| Crystal | Symmetry | Theory | Result |
|---|---|---|---|
| Al2 B1 In3 N6 | #8 | PBEsol | ρ$_{calc}$ 5.703 g cm⁻³; mean NN distance 1.847 Å; cell length a 11.84 Å; lattice constant b 3.208 Å; cell length c 7.858 Å; β (conventional cell) 105.8 ° |
| Bi1 I1 Si1 | #156 | rev-vdW-DF2 | ρ$_{calc}$ 6.657 g cm⁻³; mean NN distance 2.874 Å; cell length a 4.008 Å; cell length c 6.524 Å; average Bi-site bond length (3 nearest neighbors) 2.745 Å |
| ordered Sn$_{0.25}$Ge$_{0.75}$S | #6 | rev-vdW-DF2 | ρ$_{calc}$ 4.415 g cm⁻³; mean NN distance 2.481 Å; cell length a 4.307 Å; lattice constant b 3.767 Å; cell length c 10.78 Å; β (conventional cell) 90.18 ° |
| F12 Hf1 W1 Zr2 | #166 | PBEsol | ρ$_{calc}$ 4.648 g cm⁻³; mean NN distance 2.031 Å; cell length a 6.151 Å; cell length c 25.28 Å; average W-site bond length (6 nearest neighbors) 2.050 Å |